Calculated properties

Compound & Symmetry & System & Theory & Remark & Result \\
\hline
IGZO (InGaZnO$_{4}$) & P2/m, no. 10 & substitutional P on the O site, Ga and Zn ordered in rows, charge +1, on the O site with 2 Ga at 1.90 Å and 2 Zn at 1.99 to 2.34 Å, atom: P with 1 O at 1.71 Å, 1 Zn at 2.15 Å and 2 Ga at 2.28 Å, part of the defect & PBEsol ΔSCF on r²SCAN geometries & such values missed their lab check, which had only other elements & P 2p core-level binding energy shift relative to substitutional P on the O site in charge state -1 2.66 eV \\
WF6 adsorbed on aminated monoclinic HfO2(001), with 3.8 bridging NH2 and 3.8 bridging OH per nm² & - & coverage 0.95 per nm², intact & r²SCAN+rVV10 & the surface is metastable, as it has a lower form; at best metastable, as a reacted form is lower in r2SCAN+rVV10 & net Bader charge of the adsorbate -0.44 e; change in vacuum level on adsorption 1.23 eV \\
B$_{2}$H$_{6}$ on trimethylsilylated α-cristobalite SiO$_{2}$(101) (2.4 OSiMe3 and 2.4 OH per nm²) & - & not dissociated, surface concentration 0.61E14 cm-2 & r²SCAN+rVV10 & not checked against measurements; one of several forms of this termination & E$_{ad}$ (negative values indicate attraction to the surface) -0.32 eV \\
missing oxygen atom in amorphous In-Ga oxide with an In-to-Ga atomic ratio of 1:2 & - & site mean, E$_{F}$ set to the CBM, μ = ½E(O$_{2}$) & DD-PBE0 & a learned potential made the glass; not checked against measurements; some of its traps are shallow in r2SCAN, and may ionise in a larger cell & defect formation energy, q = 0 3.68 eV \\
CH$_{3}$ adsorbate on a Si/Ti-terminated (131) slab of C54-type TiSi$_{2}$ (bulk axes a < b < c) & - & - & RPBE//rev-vdW-DF2 & the same calculation in rev-vdW-DF2 missed its lab check & adsorption energy, with more negative values meaning stronger binding -1.80 eV; ΔE$_{form}$ (ref. CH$_{4}$(g) and H$_{2}$(g)) 0.57 eV \\
amorphous Si3N4 with 4.3 F and 4.3 NH per nm² & - & surface N atom (bonded to 3 Si; 3.1 Å below the surface's top heavy atom) & r²SCAN+rVV10 & one small patch, and a learned potential made the glass; the surface is metastable, as it has a lower form & smallest bond length d(N–Si) 1.70 angstrom; longest N–Si bond 1.74 angstrom \\
In-doped Ru(10$\bar{1}$0) (one substitutional In in the topmost layer) & - & - & rev-vdW-DF2 & - & vertical position of In above the clean surface's outermost atoms 0.53 angstrom; In displacement from the ideal lattice site 0.53 angstrom; minimum In–Ru interatomic distance 2.82 angstrom; Bader charge of the indium atom 0.36 e; largest atomic displacement in the host lattice 0.08 angstrom \\
[ScCl(OH)(H$_{2}$O)$_{4}$]⁺ cation in water & - & geometry: octahedral, multiplicity: 1 & B3LYP-D4/C-PCM with no outer waters & - & interatomic distance between bonded scandium and chlorine atoms 2.438 angstrom; bond length R(Sc–OH) 1.916 angstrom; shortest Sc–O$_{w}$ bond distance 2.185 angstrom; longest Sc–OH2 bond length 2.249 angstrom \\
Si0.5Ge0.5(100), with OH on each dimer's Si and H on its Ge, on alternate sides of the row & - & C atom (in C2H4O2; bonded to 3 H and C) of reacted acetic acid (inserted into a surface Ge-Si bond), coverage 0.82 per nm² & PBEsol ΔSCF on r²SCAN+rVV10 geometries & one random arrangement of the alloy; other products may be lower & C 1s core-electron binding energy (CEBE) from the adsorbate-free substrate's vacuum level on a scale anchored to one measured line 289.38 eV \\
gas-phase dissociation InH2(hmds)⁻ → InH2⁻ + hmds & - & hmds: bis(trimethylsilyl)amido & ωB97M-V//ωB97X-D3(BJ) & not checked against measurements & dissociation energy at 0 K 3.03 eV \\
adsorbate-free Si(100) with buckled Si-Si dimers in a p(2×2) arrangement & - & O atom (bonded to C and Si, and to Si of the surface) of intact adsorbed Si(OEt)4, surface coverage 0.85 nm⁻² & r²SCAN on r²SCAN+rVV10 geometries & at best metastable, as a reacted form is lower & O Bader charge (ground state) -1.46 e; Bader charge on O in the core-hole state, including the charge of the hole -0.88 e; increase in the adsorbate's Bader electron population with the core hole (an overestimate of the charge transfer) 0.18 \\
cobalt monosilicide (CoSi) & P2$_{1}$3, no. 198 & free-standing [100] nanowire (d = 0.65 nm), 14 atoms/cell, cell formula Co$_{7}$Si$_{7}$ & RPBE on rescaled r²SCAN geometries & partly reconstructed from the ideal cut & maximum atomic magnetic moment 1.32 μB; min. on-site moment μ$_{min}$ (negative if antiparallel to μ$_{max}$) -0.02 μB; net magnetic moment per 14-atom cell (sum of atomic moments) 4.75 μB \\
vacant O site with 2 neighboring Hf exchanged for 2 Al near the boundary between an amorphous HfO$_{2}$ film and the underlying amorphous In$_{2}$O$_{3}$ & - & z = 0.0 Å into amorphous HfO$_{2}$, with z = 0 at interface 1 & DFT-r2SCAN & one site in one model; shallow levels aren't counted; the defect moves or rebonds away from this site; a nearby site is lower; a lower state of another sort isn't counted & energetically favored charge state with the Fermi level at the top of the valence band of amorphous In$_{2}$O$_{3}$ 2 e; stable charge state with the Fermi level at the conduction band minimum of a-In$_{2}$O$_{3}$ 0.00 e \\
pristine cobalt (0001) substrate & - & F atom (bonded to 3 Co of the surface; one of 3 alike) of reacted ClF3 (split into Cl (on Co) and 3 × F (on Co)), surface coverage 1.19 nm⁻² & r²SCAN ΔSCF on r²SCAN+rVV10 geometries & not checked against measurements; other products may be lower & F 1s binding energy plus the adsorbate-free surface's work function, minus the mean 1s binding energy of the inequivalent F atoms bonded to Cl in gaseous ClF$_{3}$ -4.43 eV; initial-state part of the F 1s shift (relative to F bonded to Cl in gaseous ClF3, the mean over its unlike such atoms, after adding the adsorbate-free surface's work function) -1.27 eV; final-state (screening) part of the F 1s shift (relative to F bonded to Cl in gaseous ClF3, the mean over its unlike such atoms, after adding the adsorbate-free surface's work function) -3.16 eV \\
pristine NiAl (110) facet & - & surface Al atom (bonded to 6 Ni and 3 Al, and to Cl and Mo of the adsorbate; 0.1 Å above the adsorbate-free surface's top heavy atom) beside reacted MoOCl4 (split into Cl3MoO (on Al and Ni) and Cl (on Al and Ni)), surface coverage 1.08 nm⁻² & r²SCAN+rVV10 & other products may be lower & smallest bond length d(Al–Ni) 2.46 angstrom; longest Al–Ni bond 2.59 angstrom; shortest Al-Al bond distance 2.82 angstrom; longest Al-Al bond distance 2.96 angstrom; bond length between surface Al and adsorbate Cl 2.39 angstrom; bond length between surface Al and adsorbate Mo 3.13 angstrom \\
m-Hf$_{0.5}$Zr$_{0.5}$O$_{2}$ (100) slab in vacuum (P21/c, 6 cation layers) & - & cations ordered in alternating Hf and Zr planes, 2 NH$_{3}$ per surface, in-plane cell area 27 Å² & one-shot HSE06 on r²SCAN+rVV10 orbitals and geometries & not checked against measurements; sensitive to the arrangement of H & ionisation potential shift relative to the clean slab (measured from the bulk valence band maximum, averaged over the two faces) -3.37 eV \\
gaseous MgCp & - & name: (cyclopentadienyl)magnesium & ωB97X-D3(BJ) & - & center–ligand internuclear distance R(Mg–C) 2.345 angstrom \\
breaking of the In-O bond in a cluster model of In$_{2}$O$_{3}$, In(OH)$_{2}$(H$_{2}$O)-OIn(OH)$_{2}$(H$_{2}$O), on reaction with HF in the aqueous phase & - & pathway other than the lowest located, new ligand first coordinates at the metal center, 3 additional waters treated explicitly, 1 molar etchant & PBE0-D3(BJ)/SMD//B3LYP-D4 & this method missed its lab check; the metal has fewer neighbors than in many solids, so may react far more easily than its film; the metal may hold too few waters; ωB97M-V's barriers on metals are below measured ones; forms with a further bridge, which can be much lower, were left out & overall free-energy barrier ΔG‡ (25 °C, largest climb from the reactants or any earlier minimum) 49.8 kJ/mol \\
substitutional Ge on the Mo site in freestanding 2H-MoSe$_{2}$ monolayer & - & - & r²SCAN+rVV10 & a lower bound, as the guest's own compounds aren't counted; not checked against measurements & E$_{form}$ of the neutral defect, Mo-rich, Ge reference: diamond-structure bulk 4.50 eV; E$_{form}$ of the neutral defect, Se-rich, Ge reference: diamond-structure bulk 2.46 eV \\
reaction Si$_{2}$HCl$_{5}$(g) + e⁻ → Si(SiCl$_{3}$)Cl$_{2}$⁻(g) + H(g) & - & parent molecule: pentachlorodisilane & CCSD(T)//ωB97X-D3(BJ) & not checked against measurements & thermochemical onset at 0 K 0.64 eV \\
first intermediate in the aqueous cleavage of the Sn-O bond of Sn(OH)3-OGa(OH)2(H2O) (a cluster model of an oxide of In, Ga, Zn or Sn, such as IGZO or ITO) by H3PO4 & - & 3 further explicit waters, etchant at 1 mol/L, a path on which the metal first binds the new group; at this point: with the bond whole and a new group other than water on the metal & ωB97M-V/SMD//B3LYP-D4 & - & Sn–O(leaving group) Wiberg bond index 0.44; charge of the central Sn in Knizia's intrinsic atomic orbital scheme 1.97 e; partial charge on the leaving oxygen from intrinsic atomic orbital analysis -0.84 e \\
Mg-doped Pt(111) (one substitutional Mg in the topmost layer) & - & - & rev-vdW-DF2 & this method missed its lab check on pure metals & substitution energy of Mg for Pt relative to bulk Mg and bulk Pt -2.41 eV; E$_{seg}$ (vs. equivalent site 4.6 Å deep, negative when this site is preferred) 0.08 eV \\
amorphous phase of In-Ga-Zn-O with 2:1:2 cation stoichiometry & - & hydroxyl's O at an O vacancy holding two H (charge +2) & HSE06 on r²SCAN geometries & such values missed their lab check; a learned potential made the glass; some sites aren't minima in HSE06 & average magnitude of C_Q = e²qQ/h for ¹⁷O across 4 sites 4.42 MHz; lowest absolute value of C_Q(¹⁷O) across 4 sites 3.47 MHz; maximum magnitude of the ¹⁷O quadrupolar coupling constant C_Q over 4 sites 5.09 MHz; site-to-site variation in the absolute ¹⁷O quadrupole coupling constant C_Q (1σ, 4 sites) 0.70 MHz \\
aluminum (Al) & Fm$\bar{3}$m, no. 225 & [100] tensile test at a constant confining pressure of 4 GPa, other stresses relaxed, stress and strain measured from the hydrostatically compressed state & DFT-r2SCAN & - & true tensile stress at 1% strain 1.18 GPa; true tensile stress at 2.5% strain 2.89 GPa; true tensile stress at 5% strain 5.53 GPa; true tensile stress at 7.5% strain 7.96 GPa; true tensile stress at 10% strain 10.2 GPa; true tensile stress at 12.5% strain 12.1 GPa \\
monoclinic HfO$_{2}$(001) film with Ti$_{3}$AlC(001) top and bottom electrodes & - & Ti atom (bonded to 1 H at 2.03 Å, 2 C at 2.10 to 2.11 Å and 2 Al at 2.80 to 2.96 Å; bonded to the added H; 4.1 Å into the electrode from the electrode's outer plane) at interstitial H (4.1 Å into the electrode from the electrode's outer plane) in a stack & r²SCAN ΔSCF & atoms' shifts narrowly missed their lab check; one small model of the interface; the stack's own moments are left out & Ti 2p3/2 core-level binding energy referenced to E$_{F}$ and calibrated against one experimental peak 454.21 eV; ΔE$_{B}$(Ti 2p) relative to the electrode-interior average without the defect 0.04 eV \\
Fe_6/ML-WSe$_{2}$ (ML = monolayer) & - & lowest-lying isomer found, unreacted with the support & DFT-PBEsol & the same calculation in r2SCAN+rVV10 missed its lab check; a much lower form may have been missed & average adatom–adatom binding energy per atom of the cluster, isolated-adatom reference (positive = attractive) 1.38 eV; detachment energy of one atom to an isolated adatom 2.59 eV; formation energy per atom relative to the bulk metal 2.15 eV; average energy per atom needed to remove all atoms of the cluster from the surface to vacuum as free atoms 3.50 eV; dissociation energy into adsorbed 3-atom and 3-atom clusters 3.79 eV \\
H-adsorbed InP(110) (θ = 12.2 H/nm², initially adsorbate-free surface) & - & removal of one surface atom as InH2(g), lateral cell area of 1.47 nm² & rev-vdW-DF2//r²SCAN+rVV10 & not checked against measurements; a rebuilt layer, which a real surface needn't reach; an upper bound & E$_{removal}$ (easiest site found, any ligands from the surface) 3.50 eV \\
copper (Cu) & Fm$\bar{3}$m, no. 225 & atomic hydrogen adsorbed on the (111) surface, unreconstructed stepped (332) surface, 11.7 Å wide terraces, close-packed B steps with triangular microfacets, H adsorbed in fcc hollows at the terrace center every 7.6 Å parallel to the step, each bound to 3 terrace Cu & DFT-PBEsol & - & vertical distance above the unrelaxed terrace plane 0.92 angstrom; minimum H-Cu distance 1.71 angstrom \\
SiO$_{2}$ model cluster SiF$_{3}$-OSiH$_{3}$ at the third transition state of its silicon–oxygen bond cleavage by H$_{3}$PO$_{4}$ in aqueous medium & - & 3 further explicit waters, etchant at 1 mol/L, associative path; at this point: H transfer & ωB97M-V/SMD//B3LYP-D4 & - & Si–O(leaving group) Wiberg bond index 0.47; charge of the central Si in Knizia's intrinsic atomic orbital scheme 1.96 e; partial charge on the leaving oxygen from intrinsic atomic orbital analysis -0.90 e \\
nonpolar orthorhombic Pbcn polymorph of HfO$_{2}$ at an Ti cation fraction of 6.25% & - & on a (111) polar-phase template at +2% epitaxial strain, in its own energetically favored orientation, one Hf$_{30}$Ti$_{2}$O$_{64}$ quasirandom configuration & r²SCAN+rVV10 & - & mean q$_{B}$(Ti) 2.38 e; mean q$_{B}$(Hf) 2.74 e; mean q$_{B}$(O) -1.36 e \\
TiN(100) (clean surface) & - & MoOCl4 adsorbed on a full inhibitor layer of bis(dimethylamino)dimethylsilane (bound by SiMe2(NMe2)2 → SiC4H12N* + C2H6N*; 1.1 per nm²), lateral cell area: 1.78 nm² & transition-state theory on rev-vdW-DF2//r²SCAN+rVV10 & not checked against measurements; with estimated vibrations & Arrhenius parameter E$_{a}$ of molecular desorption at 400 °C 4.64 eV; log10(k$_{des}$/s⁻¹) for molecular desorption at 250 °C -25.9; log10(k$_{des}$/s⁻¹) for molecular desorption at 400 °C -15.9; log10(k$_{des}$/s⁻¹) for molecular desorption at 550 °C -9.5 \\
pair of neutral Ge and Ru atoms in vacuum & - & zero of energy at infinitely separated atoms, lowest electronic state obtained & scalar-relativistic Hartree-Fock & not checked against measurements & V(r = 0.3 Å) 8846.4 eV; V(r = 0.35 Å) 5922.2 eV; V(r = 0.4 Å) 4112.2 eV; V(r = 0.45 Å) 2974.0 eV; V(r = 0.5 Å) 2153.7 eV; V(r = 0.6 Å) 1129.0 eV \\